Simulation summary

- AlGaPd$_4$Zr$_2$ (P$\bar{3}$m1): DFT-r2SCAN average imaginary part of the interband relative permittivity (800–2500 nm) 20